Computed values

## monoclinic HfO2, Ti(Hf)–Mg(Hf) complex, total magnetic moment 0 μB for q = -2 and 1 μB for q = -3
HISS results
remark: the pair isn't bound at some charges; such values missed their lab check
relaxation energy (charge -2, from the geometry of charge -3): 1.16 eV
Huang Rhys factor (charge -2, from the geometry of charge -3): 20
effective phonon energy (charge -2, along the -2/-3 configuration coordinate): 54 meV
relaxation energy (charge -3, from the geometry of charge -2): 1.21 eV
Huang Rhys factor (charge -3, from the geometry of charge -2): 21
effective phonon energy (charge -3, along the -2/-3 configuration coordinate): 51 meV

## amorphous In-Ga-Zn oxide (In:Ga:Zn = 1:3:2), O atom (neighbours Ga at 1.87 Å (which has 4 O), Ga at 1.95 Å (5 O), Zn at 1.96 Å (4 O)), defect-free, quenched sample 6, 1 eV broadening, energy scale calibrated to ZnO's measured peak
r²SCAN with a full core hole results
remark: not checked against measurements; a learned potential made the glass
peak cross-section of the O K-edge absorption (1st of 3 peaks): 1.18 Mb
peak cross-section of the O K-edge absorption (2nd of 3 peaks): 1.02 Mb
peak cross-section of the O K-edge absorption (3rd of 3 peaks): 0.72 Mb

## O-vacancy defect near the Al2O3–In0.5Ga0.5As(001) (cation-terminated) interface, 1.0 Å into the amorphous Al2O3 from interface 1, the upper cation-terminated (001) face of In0.5Ga0.5As against Al2O3, total charge +2, reaction: H in the O vacancy + H on a nearby anion → the vacancy + H2
DFT-r2SCAN results
remark: one path at one site in one model; only H's modes are counted; not checked against measurements
zero-point correction to the forward barrier (with hydrogen): -0.109 eV
zero-point correction to the forward barrier (with deuterium): -0.077 eV
zero-point correction to the reverse barrier (with hydrogen): -0.023 eV
zero-point correction to the reverse barrier (with deuterium): -0.017 eV
zero-point correction to the reaction energy (with hydrogen): -0.085 eV
zero-point correction to the reaction energy (with deuterium): -0.060 eV

## the transition state of the gas-phase protolysis Si(CH3)(OCH3)3 + CH3OH → Si(OCH3)4 + CH4, singlet path
ωB97X-D3(BJ) results
Si-C distance (breaking bond): 2.18 Å
Si-C Mayer bond order (breaking bond): 0.61
H-O distance (breaking bond): 1.23 Å
H-O Mayer bond order (breaking bond): 0.37
Si-O distance (forming bond): 1.87 Å
Si-O Mayer bond order (forming bond): 0.69

## gas-phase dissociation GaMe3(thf) → GaMe3 + THF, thf: tetrahydrofuran
ωB97M-V//ωB97X-D3(BJ) results
remark: not checked against measurements
bond dissociation energy at 0 K: 0.63 eV

## polar orthorhombic HfO2 (space group Pca2_1) with 6.25% of the cations replaced by Y and 3.12% by Mo, zero external stress, one special quasi-random Hf29Y2MoO64 cell, domain-wall-free switching with interchange of the spacer and polar layers
DFT-r2SCAN results
remark: the same calculation in r2SCAN+rVV10 missed its lab check; another path to the same state is lower; real films switch at far lower fields
intrinsic coercive field from the path's steepest slope (forward): 16.4 MV/cm
intrinsic coercive field from the path's steepest slope (backward): 14.0 MV/cm

## ZnF2(101) surface, reaction Zn* + F* + Sn(acac)2(g) → Zn(acac)* + SnF(acac)(g) at a top Zn atom (originally bonded to 5 F), 1.32 nm² slab cell
ωB97M-V//r²SCAN+rVV10 results
remark: not checked against measurements
reaction energy of the ligand's uptake: -0.66 eV

## SiBrCH3* → CH3* + SiBr* on Si-terminated Mo5Si3(110)
rev-vdW-DF2 results
C-Si distance in the transition state (breaking bond): 2.27 Å
magnitude of the transition state's imaginary frequency (rigid slab): 323 cm-1
net Bader charge on the adsorbate in the transition state: -0.44 e
zero-point correction to the forward barrier: -0.06 eV